Compound & Theory & Remark & Electron barrier [eV] & Hole barrier [eV] \\
\hline
ZrPt$_3$/germanium(110) Schottky contact & r2SCAN with HSE06 band edges & this method failed its lab check & 0.54 & 0.11 \\